Computed values

formula & functional & nearest-neighbor Te distance at the saddle point of the minimum-barrier hop [Å] & transition-state height above the clean surface's topmost atom, for the lowest-barrier hop [Å] & QTAIM (Bader) charge at the saddle point of the lowest-barrier hop [e] & abs(ms) of the adatom from Hirshfeld partitioning, saddle point of the lowest-barrier hop [μ_B] \\
\hline
Mn_1 on monolayer MoTe2 & r²SCAN+rVV10 & 2.85 & 2.22 & 0.49 & 5.32 \\